Calculated properties

With HSE06 on r²SCAN geometries, we obtain for a Ga atom (bonded to 5 O; 3.18 Å from the defect) at an O vacancy (charge +2; the missing O was bonded to 2 Ga and 1 Zn; nearest metals Ga at 1.8 Å, Zn at 2.4 Å, Ga at 2.5 Å, Ga at 3.2 Å and Ga at 3.5 Å) in amorphous ternary oxide containing gallium and zinc in a mole ratio of 5 to 1 (remark: such values missed their lab check; a learned potential made the glass) a quadrupole coupling C_Q of ⁷¹Ga of 15.5 MHz. Calculations on a Ga atom (bonded to 4 O; 3.67 Å from the defect) at interstitial H (charge -1; as a hydroxyl; nearest metals Ga at 2.5 Å, Ga at 2.6 Å, Zn at 2.6 Å, Zn at 2.9 Å and Zn at 3.4 Å) in amorphous ternary oxide containing gallium and zinc in a mole ratio of 1 to 1 with HSE06 on r²SCAN geometries (remark: such values missed their lab check; a learned potential made the glass; metals trap two of the electrons; includes a lasting rearrangement of the glass) yield a quadrupole coupling C_Q of ⁷¹Ga of 17.0 MHz. With r2SCAN, we obtain for a Ga atom (bonded to 5 O; 3.21 Å from the defect) at an O vacancy holding one H (charge +1; as H on metal; the missing O was bonded to 3 Ga; nearest metals Ga at 1.8 Å, Ga at 2.1 Å, Ga at 2.4 Å, Ga at 3.2 Å and Ga at 3.5 Å) in amorphous Ga2O3 (a-Ga2O3) (remark: such values missed their lab check; a learned potential made the glass) a quadrupole coupling C_Q of ⁷¹Ga of -15.2 MHz and a field-gradient asymmetry η of 0.89. Calculations on a Ga atom (bonded to 4 O at 1.82 to 1.88 Å) in amorphous Ga-Zn oxide (Ga:Zn = 2:1) (defect-free, quenched sample 7) with HSE06 on r²SCAN geometries (remark: such values missed their lab check; a learned potential made the glass) yield a quadrupole coupling C_Q of ⁷¹Ga of 14.1 MHz.